Calculated properties

Formula; Space group; System; Theory; Remark; Result
otherwise uncovered silicon (001) surface with 2×1 periodicity; -; "reaction SnH3* → SnH2* + H* (decomposition of an adsorbed fragment; the group's H moves to a surface Si atom that is three or more bonds from its site, and its Sn atom bonds to a surface Si atom that is two bonds from its site) at the two atoms of one dimer (Si-SnH3 and Si-H), lateral cell area of 2.36 nm²"; HSE06-D3(BJ)//r2SCAN+rVV10; "not checked against measurements; a state with two lone dangling bonds may have a lower, spin-polarized form"; net energy change on reaction, ΔE -1.08 eV
cubic Y2O3; Ia-3; interstitial Co, in the lowest form on its migration path; DFT-HSE06; "the supercell may bias an open shell's anisotropy; not checked against measurements"; "lowest principal value of the force dipole tensor at defect charge q = +1, Fermi level at the top of the valence band (positive when it dilates the crystal) 2.8 eV; second-largest principal value of the elastic dipole tensor Pij at q = +1 with the Fermi level at the valence band edge (positive sign for expansion) 2.8 eV; most positive principal value of the elastic dipole tensor for charge state +1, Fermi level pinned at the VBM (positive for an expansive defect) 6.7 eV"
a-Al₂O₃ on a-InGaZnO₄; -; "Ga atom (bonded to 3 O at 1.79 to 1.83 Å and 1 F at 1.93 Å; bonded to the added F; 0.6 Å into the amorphous InGaZnO4 from the interface) at an O vacancy with added 2 F (charge 0; 2.4 Å into the amorphous Al2O3 from the interface) in a stack"; PBEsol ΔSCF on HSE06 geometries; "atoms' shifts narrowly missed their lab check; one small model of the interface"; "ΔEB(Ga 2p) referenced to the average line position inside the a-InGaZnO₄ layer without the defect 0.32 eV; initial-state (IS) core-level shift ΔEIS of Ga 2p, with the mean binding energy inside the defect-free amorphous InGaZnO₄ taken as zero 0.09 eV; Ga 2p CLS, screening part (ref. mean line inside defect-free a-InGaZnO₄) 0.23 eV"
Nb; Im-3m; W on Nb's site; DFT-r2SCAN; the same calculation in PBEsol missed its lab check; "relaxation volume ΔV_rel -2.6 Å3; slope of the defect formation energy versus biaxial strain in the (110) plane (tensile positive) 13 meV/%; strain coefficient of the formation energy for uniaxial stress along [100], tension positive 8 meV/%"
hexagonal lanthana; -; tin replacing lanthanum, net spin moment: 1 μB for charge -2, 0 μB for charge -3; HSE06 + one-dimensional multiphonon theory; "one charge is never the lowest (negative U); the same atoms are lower as another defect; such values missed their lab check badly, and real capture can be far faster"; "electron-capture cross section of the -2 charge state at room temperature, direct multiphonon process 2.8e-17 cm²; electron-capture cross section of the -2 charge state at 150 K, direct multiphonon process 6.3e-18 cm²; electron-capture cross section of the -2 charge state at 450 K, direct multiphonon process 5e-17 cm²; direct multiphonon electron capture coefficient at room temperature for the defect in charge state -2 3.2e-10 cm³/s; Ea of the electron capture cross section around 300 K, defect initially in charge state -2 0.04 eV"
InP(110) (clean surface); -; "reaction SbH3(g) → SbH2* + H* (dissociative adsorption; SbH2 goes to the In atom and H to the P atom) at two bonded surface atoms (bare In and bare P), lateral cell size 1.47 nm²"; RPBE//r2SCAN+rVV10; r2SCAN+rVV10 missed its lab check on barriers; "Ea (from the adsorbed state) 0.91 eV; relative energy of the TS (separated reactants = 0) 0.84 eV; activation barrier for the reverse reaction 1.45 eV"
AlCl₃* → AlCl₂* + Cl* on Ti-precovered, Al-terminated Al₃Ti(110) (17.9 Ti/nm²); -; lateral cell area: 1.4 nm²; harmonic transition-state theory on optB88-vdW//rev-vdW-DF2; "the same calculation in rev-vdW-DF2 missed its lab check on clean surfaces' barriers; the surface itself rearranges; the program warned about an electronic state; may be too fast, as any rise to the separated fragments isn't counted"; log10 of the reaction probability per gas-surface collision at 300 °C 0.0
aqueous species Ta(C₂O₄)₃(H₂O)₂⁻; -; "dodecahedral, singlet, ligand bound by 6 carboxyl O; ligand, in any protonation state: oxalate"; B3LYP-D4/C-PCM with no outer waters; -; "bond length r(O-H) at the H bearing the most positive charge 0.973 Å; zero-point vibrational energy (ZPVE) 346.1 kJ/mol; CN_Ta 8"
Si-Si bond cleavage in SiH₂(SiH₃)-SiH₃ (a cluster model of silicon) by F⁻ in aqueous solution; -; 4 extra explicit H2O, [etchant] = 1 M, associative pathway; r2SCAN-D4/SMD//B3LYP-D4; "this method missed its lab check; the change with temperature is unreliable"; lg(k/s⁻¹) per bond from Eyring theory at 80 °C and c(etchant) = 1 mol/L -4.9
thermal ALD of Ti5Si3 on Si/Ti-terminated Ti5Si3(0001) from TiCpCl3, then Si2Cl6, then H2; -; doses: 10 Pa for 2 s then 100 Pa for 10 s then 100 Pa for 10 s, with 5 s purges; a mean-field microkinetic model on optB88-vdW//rev-vdW-DF2 (worse than guessing on published processes); "this model missed its lab check; the model has no sink for the precursor's carbon, so any that stays limits growth; some by-products' volatility is assumed; etching, with solid C favoured; that may be false, as this functional puts deposition too far uphill; the amount may depend on the film's assumed reach; etching may be this functional's error"; "net Si GPC at 400 °C -5.6 atoms/nm²; net Ti GPC at 400 °C -9.4 atoms/nm²"
H_i in a-In-Ti-O (In:Ti = 5:1); -; site average; r2SCAN + transition-state theory; "a learned potential made the glass; not checked against measurements; in r2SCAN it would probably ionise first at some sites"; "log₁₀ Γ (Γ in s⁻¹), minimum-barrier H hop between metal sites, charge -1, T = 100 °C 3.9; log₁₀ Γ (Γ in s⁻¹), minimum-barrier H hop between metal sites, charge -1, T = 250 °C 6.5; log₁₀ Γ (Γ in s⁻¹), minimum-barrier H hop between metal sites, charge -1, T = 400 °C 8.0"
hafnon (hafnium silicate); -; aluminum replacing silicon adjacent to nitrogen replacing oxygen, charge +1, spin 1/2, about C1 symmetry, nucleus: O with 1 Si at 1.63 Å and 2 Hf at 2.16 to 2.29 Å, 2.65 Å from the atom with the most spin; DFT-HSE06; this charge is never the stable one; net p-electron spin within the atom's projector augmented-wave sphere 0.011 electrons
interstitially incorporated V in amorphous Zr₄₁Si₁₁N₄₈; -; starting positions at the largest voids, after relaxation, mean over sites; RPBE on r2SCAN geometries; "the same calculation in r2SCAN missed its lab check; a learned potential made the glass; single hops understate the barrier to diffusion"; "smallest single-jump activation barrier 1.22 eV; solution energy at the easiest hop's saddle against bulk V 1.58 eV"
sapphire (aluminum oxide); -; nickel replacing aluminum, charge -2, spin 1/2, about C1 symmetry, nucleus: Ni with 4 O at 1.97 to 2.24 Å, part of the defect and with the most spin; DD-PBE0 on HSE06 geometries; "transition-metal guests' couplings missed their lab check; the orbital term is left out, and may be large"; ⁶¹Ni anisotropic hyperfine coupling (A∥ − A_iso)/2 -88.3 MHz
H₂* → 2 H* on aluminum/iridium-terminated IrAl(110) precovered with 8.8 chlorine atoms per square nanometre; -; lateral cell area: 1.02 nm²; harmonic transition-state theory on RPBE//rev-vdW-DF2; the barrier may be too low, as DFT didn't follow the whole path; "log₁₀ of the forward rate constant kf (s⁻¹) at 200 °C -11.6; log₁₀ of the forward rate constant kf (s⁻¹) at 300 °C -8.0; log₁₀ of the forward rate constant kf (s⁻¹) at 400 °C -5.4; common logarithm of the reaction probability per surface collision from the gas phase at 300 °C, layer blocking not included -20.0"
HfN; Fm-3m; in tension along [111], other stresses relaxed; RPBE; past the first instability in r2SCAN; "σ_true at 20% tensile strain 54.6 GPa; σ_true at 22.5% tensile strain 60.5 GPa; σ_true at 25% tensile strain 65.9 GPa; σ_true at 27.5% tensile strain 70.8 GPa; σ_true at 30% tensile strain 75.1 GPa; σ_true at 32.5% tensile strain 78.7 GPa"
interstitially incorporated Ga in amorphous ZrO₂; -; q = +3, mean over supercells; DFT-r2SCAN; a learned potential made the glass; "Ga Bader charge, transition-state configuration of migration 1.90 e; M_tot at the migration TS 0.0 μ_B; nearest-neighbor distance of Ga at the transition state of migration 1.81 Å; distortion energy of the amorphous matrix at the saddle point for migration 6.30 eV"
β-gallium(III) oxide; C2/m, #12; lithium replacing gallium adjacent to titanium replacing gallium, charge 0, spin 1/2, on the Ga site with 4 O at a mean 1.84 Å and the Ga site with 6 O at a mean 2.00 Å, about C1 symmetry, nucleus: O with 2 Ga at 1.89 to 2.01 Å and 1 Li at 1.95 Å, with the most spin; r2SCAN on HSE06 geometries; -; "oxygen-17 quadrupole coupling constant (QCC) -10.9 MHz; ∫(ρ↑ − ρ↓) dV over the atom's Voronoi cell 0.752 electrons"
zincblende gallium phosphide; -; niobium replacing gallium, lowest-energy structure taken separately for each charge; DD-r2SCAN; not checked against measurements; "V_rel (q = +1, EF = VBM) 8.8 Å3; relaxation volume at charge +1, Fermi level at the bottom of the conduction band 6.0 Å3; biaxial strain coefficient of the defect formation energy ((001) plane, tensile positive), lowest value over all orientations, charge state +1, Fermi energy at the valence-band edge -69 meV/%; (dE_f/dε_∥)_max over orientations, (001) biaxial strain, tension positive, q = +1, EF = E_VBM -33 meV/%; strain derivative of the defect formation energy for uniaxial stress along [110] (tensile strain positive), charge state +1, EF at the VBM, minimum over defect orientations -34 meV/%; max. dE_f/dε over orientations (uniaxial stress ∥ [110], tensile ε > 0, q = +1, EF = E_VBM) -16 meV/%"
step Ru(acac)2(CO)₂* → Ru(acac)(CO)₂* + acac* on an Ru(101̄5) slab carrying 4.1 preadsorbed CH₃ per nm²; -; 1.69 nm² cell, acac: acetylacetonate; RPBE//rev-vdW-DF2; "the clean surface was searched harder than the layer; DFT didn't follow the whole path; the clean surface's value is doubtful"; transition-state energy relative to that on the clean surface, both referenced to the gas phase 2.51 eV
C2 adsorbed on Al/Ru-terminated RuAl(110); -; -; RPBE//rev-vdW-DF2; the same calculation in rev-vdW-DF2 missed its lab check; reaction energy of formation from gaseous CH₄ and gaseous H₂ 3.91 eV
Hf(NEtMe)4 adsorbed on bare β-Si3N4(0001); -; coverage 0.67 per nm², intact; r2SCAN+rVV10; "partly dissociated, with a bond stretched by over 18%; the surface is metastable, as it has a lower form"; "surface deformation energy 3.24 eV; deformation energy of the adsorbate 6.15 eV; ΔE_int of the deformed adsorbate and slab -17.48 eV; adsorption energy contribution from nonlocal vdW correlation -1.35 eV"
aqueous-phase hydrolysis of the Si-O linkage by water in the Si(OSiH₃)F₂-OSiH₃ cluster representing SiO₂; -; associative reaction in pure water with 4 more waters included explicitly; PBE0-D3(BJ)/SMD//B3LYP-D4; this method missed its lab check; "ΔG‡ at 25 °C (maximum rise in G from the reactants or any prior minimum) 50.3 kJ/mol; decadic logarithm of the Eyring–Polanyi rate per bond in s⁻¹ at 25 °C in neat water 4.0"
amorphous 2:1:3 indium-gallium-zinc oxide; -; "O atom (neighbours Ga at 1.91 Å (which has 4 O), Zn at 1.96 Å (4 O), Zn at 2.04 Å (4 O), Zn at 2.07 Å (4 O); 2.21 Å from the defect) at an O vacancy (charge +2; the missing O was bonded to 2 Ga and 2 Zn; nearest metals Ga at 2.1 Å, Zn at 2.2 Å, Zn at 2.4 Å, Ga at 2.4 Å and Zn at 3.2 Å), 1 eV line broadening, absolute energy scale set by the measured peak of ZnO"; LAK with a full core hole on r2SCAN geometries; "such values missed their lab check; a learned potential made the glass"; "X-ray absorption onset E_onset at the O K edge (0.25 Mb criterion) 531.85 eV; intensity-weighted mean energy of the O K-edge absorption (528–548 eV) 538.92 eV; location of the 1st of 3 maxima in the O K-edge absorption cross-section 533.4 eV; O K-edge NEXAFS peak energy (2nd peak out of 3) 537.4 eV; O K-edge XAS peak energy E_peak (3rd of 3) 544.3 eV"